Task: estimate the r²SCAN result for the (110) Al2BiLaO6 surface in Imm2, No. 44 (terminated by Bi0.5O1.5 (out of BiO2) over Al).
Answer: surface energy 1.34 J/m2

Task: estimate the r²SCAN+rVV10 result for the (001) Ca2As surface in I4/mmm, No. 139 (terminated by Ca over As).
Answer: surface energy 0.76 J/m2

Q: What does r²SCAN give for the (100) ErLaS3 surface in P21/m, No. 11 (terminated by S over Er (out of ErS), S (out of ErS) and LaS)?
A: The surface energy is 0.76 J/m2.

Task: estimate the r²SCAN+rVV10 result for the (100) AlAuSe2 surface in P42/m, No. 84 (terminated by half a plane of Au over Se).
Answer: surface energy 0.29 J/m2

Task: estimate the r²SCAN result for the (010) BiGdO3 surface in Cm, No. 8 (terminated by Gd over 2 O).
Answer: surface energy 0.89 J/m2

Q: What does r²SCAN+U give for the (010) surface of Ca2CrNbO6 in P21/c (ending in 2 O over Ca)?
A: The surface energy is 1.54 J/m2.

Q: What does r²SCAN+U give for the (110) surface of SrMg2NiF8 in Cmmm (ending in half a plane of Mg over F)?
A: The surface energy is 0.56 J/m2.

Task: estimate the r²SCAN result for the (001) CoMo2B2 surface in Immm, No. 71 (terminated by half a plane of CoB2 over Mo).
Answer: surface energy 3.74 J/m2

Q: What does r²SCAN give for the (101) cotunnite-type calcium hydride surface in Pnma, No. 62 (terminated by CaH over H)?
A: The surface energy is 0.80 J/m2.

Task: estimate the r²SCAN result for the (331) surface of cubic Sr2Si in Fm-3m (ending in Sr over Si).
Answer: surface energy 0.58 J/m2

Q: What does r²SCAN+rVV10 give for the (011) zinc hexafluoroantimonate surface in P-1, No. 2 (terminated by F over F and F)?
A: The surface energy is 0.36 J/m2.

Q: What does r²SCAN give for the (001) surface of TiCuGe in Pnma (ending in Cu over Ge)?
A: The surface energy is 1.85 J/m2.